Computed values

With r²SCAN, we obtain for Cu3CrS4 [P-43m] a magnetic polarization J of 0.075 T and a P(EF) of 100 %.
Calculations on PaS2Br2 [C2/m, no. 12] with r2SCAN+rVV10 yield a magnetic polarization J of 0.079 T.
With r2SCAN+rVV10, we obtain for OsCl6 [P-31m, no. 162] a magnetic polarization J of 0.14 T and a P(EF) of 100 %.
Calculations on CuCo2Y4 [Cm, no. 8] with r²SCAN yield a magnetic polarization J of 0.048 T and a P(EF) of -1 %.
Calculations on BaAg2BiF8 [Pmn21] with r²SCAN yield a magnetic polarization J of 0.060 T and a P(EF) of -100 %.
With r²SCAN, we obtain for Sr2MnPt3Si4 [P-4m2] a magnetic polarization J of 0.22 T and a P(EF) of 6 %.
With r²SCAN, we obtain for Hf4C2Se [R-3m, no. 166] a magnetic polarization J of 0.032 T and a P(EF) of 37 %.
Calculations on Au2Pd8Mn [C2/m, no. 12] with r²SCAN yield a magnetic polarization J of 0.43 T and a P(EF) of -48 %.
Calculations on Cs3Na2HgF9 [P-3m1] with r²SCAN yield a magnetic polarization J of 0.086 T and a P(EF) of -99 %.
Calculations on PaTl8Se6 [R-3, no. 148] with r2SCAN+rVV10 yield a magnetic polarization J of 0.024 T.
Calculations on VSnInF6 [P1, no. 1] with r2SCAN+U+rVV10 yield a magnetic polarization J of 0.17 T.
Calculations on Cr23C6-type Fe23B6 [Fm-3m, no. 225] with r²SCAN yield a magnetic polarization J of 2.21 T and a P(EF) of -37 %. Experiment gives it a saturation magnetisation of 1.7 T (298 K).
With r²SCAN, we obtain for PdNi8Mo2 [C2/m, no. 12] a magnetic polarization J of 0.34 T and a P(EF) of -44 %.
With r²SCAN, we obtain for Ir2Co5 [C2/m, no. 12] a magnetic polarization J of 1.59 T and a P(EF) of -65 %.
With r2SCAN+rVV10, we obtain for K3PbCe3S8 [R-3m] a magnetic polarization J of 0.027 T and a P(EF) of 100 %.
With r²SCAN, we obtain for Ba3Sr6Ca [P21/m] a magnetic polarization J of 0.003 T.